First-principles data

| Formula | Space group | Case | Method | Remark | Result |
|---|---|---|---|---|---|
| AlSiO3 | - | thin film exposing the (10-10) face, about 8 Å thick (on the ordered crystal's own axes), with S for the outermost O | DFT-HSE06 | - | theoretical VBM–CBM gap 4.13 eV |
| SnSi2GeSe8 | C2 | - | DFT-PBEsol | - | incompressibility 19 GPa |
| MgCdZn3O5 | Cm | neutral Cd_Zn (site 3 of 3), 30-atom cell, from the pure elements | AM05 | doubtful: it includes the strain energy of another functional's geometry | formation energy 1.05 eV |
| B5N4P | Imm2 | neutral V_B (next to 3 N), 70-atom cell | GFN1-xTB (tight binding) | - | theoretical largest energy gap near the Fermi level 2.692 eV; theoretical electronic gap between occupied and empty levels 0.000 eV |
| BaYZn2Ge2(11-20) surface | P-3m1 | 8.5 Å film | PET-OMat-S (machine-learned potential) | - | surface energy σ 0.71 J/m^2 |
| RbCaCl3(101) surface | P4/mbm | 8.7 Å film | DFT-r2SCAN | - | electron affinity (EA) 1.86 eV |
| Au2Cu(001) surface | I4/mmm | 5.7 Å film | DFT (LDA) | - | DOS within ~0.2 eV of E_F 0.291 states/eV per atom |
| Y5C | R-3m | P_C, 1 in 4 | GAM | doubtful: it includes the strain energy of another functional's geometry | energy of substitution -2.01 eV |
| Cs2CrF6 | - | thin film exposing the (110) face, about 13 Å thick, with H for the outermost F | DFT-PBEsol | doubtful: the smearing may have much effect on the result | electron affinity (EA) 5.01 eV |
| Zr7C2N5 | C2/m | neutral V_N (site 1 of 3), 42-atom cell | DFT-HSE06 | - | DOS within ~0.4 eV of E_F 0.221 states/eV per atom |
| CaScCu2Ge2 | P-3m1 | - | DFT-HSE06 | - | DOS within ~0.4 eV of E_F 0.294 states/eV per atom |
| ScZrP2(11-20) surface | R-3m | 3.7 Å film | DFT-HSE06 | doubtful: it includes the strain energy of another functional's geometry | surface energy σ 1.47 J/m^2 |
| Ti4Pd | I4/mmm | W_Ti (next to 1 Pd and 13 Ti), 1 in 20 | mBEEF | doubtful: it includes the strain energy of another functional's geometry | energy of substitution -0.32 eV |
| BaMgCu2 | P6_3/mmc | Mn_Cu, 1 in 16 | DFT-HSE06 | - | DOS within ~0.4 eV of E_F 0.459 states/eV per atom; DOS spin polarization near E_F -3.23 %; largest single-site spin moment (m_max) 4.605 Bohr magnetons |
| Ti5Te | Cmmm | - | DFT-PBEsol | - | θ_D^el 311.2 K |
| Ga3AlAs2Sb2 | Cmm2 | B substituting for Al, 1 in 4 | DFT-HSE06 | - | theoretical largest energy gap near the Fermi level 0.802 eV; theoretical electronic gap between occupied and empty levels 0.802 eV |
| CoNi2AgAl4 | P4/mmm | neutral Ni_Ag, 32-atom cell, from the pure elements | BEEF-vdW | doubtful: it includes the strain energy of another functional's geometry | formation energy -1.63 eV |
| Ba2MnCrP4O14 | P1 | - | N12 | - | net magnetic moment μ 0.41 Bohr magnetons per atom |
| NiSi | - | (001) film, about 11 Å thick, with Pt for the outermost Ni | optB88-vdW | - | vacuum work function 4.92 eV |
| NbTi2Si2C5 | P3m1 | B_C (next to 3 Si and 1 Ti), 1 in 15 | BEEF-vdW | doubtful: it includes the strain energy of another functional's geometry | energy of substitution 0.62 eV |
| Cr2TiO4 | C2/c | - | PBEsol+DMFT | - | highest long-lived on-site d-electron moment in the paramagnetic (PM) phase 3.850 Bohr magnetons; maximum equal-time d-shell moment 3.917 Bohr magnetons |
| Rb2IrO2F4 | C2/m | (110) surface, 20.7 Å film | DFT-HSE06 | doubtful: the cells may be in different spin or electronic states, so their differences needn't come from the stated change | largest single-site spin moment (m_max) 0.433 Bohr magnetons |
| Nb2GaN(10-10) surface | P6_3/mmc | 10.8 Å film | DFT-HSE06 | doubtful: it includes the strain energy of another functional's geometry | surface energy σ 2.54 J/m^2 |
| GeFCl | P1 | neutral Cl vacancy (2-fold site), 36-atom cell | r²SCAN+rVV10 | - | total spin moment per cell 1 Bohr magnetons; largest single-site spin moment (m_max) 0.209 Bohr magnetons |
| Pt8Cu | I4/mmm | - | PET-OMat-S (machine-learned potential) | - | Hill-averaged shear modulus G_H 57.00 GPa; isotropic Young's modulus in the Voigt–Reuss–Hill (VRH) scheme 157.9 GPa; elastic constant C11 318.7 GPa; elastic constant C12 165.0 GPa; elastic constant C13 204.1 GPa; elastic constant C33 273.9 GPa |
| V3MnRe2Co3Pt3 | P-1 | - | DFT-r2SCAN | doubtful | ΔE_f -0.29 eV/atom |
| SrPtZn(11-20) surface | P-6m2 | 10.8 Å film | r²SCAN+rVV10 | - | DOS within ~0.2 eV of E_F 0.386 states/eV per atom |
| KV2Br5Cl | Cm | - | DFT-PBEsol | - | cell volume per atom 29.5 Å³ per atom |
| CdZn2Te3 | Cc | Cu_Cd, 1 in 6 | DFT-r2SCAN | - | a-axis length 7.629 Å; length of lattice vector b 13.19 Å; c-axis lattice parameter 7.607 Å; mean dopant-site bond length (CN = 4) 2.598 Å; atomic volume change ΔΩ/Ω_0 -1.927 % |
| Pt4PdNi5(110) surface | P4/mmm | 7.6 Å film | DFT-r2SCAN | - | DOS within ~0.2 eV of E_F 1.008 states/eV per atom; DOS spin polarization near E_F -60.03 %; largest single-site spin moment (m_max) 1.132 Bohr magnetons |
| Fe3Co5(11-20) surface | P3m1 | 3.7 Å film | DFT-r2SCAN | - | vacuum work function 4.04 eV |
| Sr2Mn2SnO8(110) surface | C2/m | 10.4 Å film | DFT-HSE06 | - | surface energy σ 0.80 J/m^2 |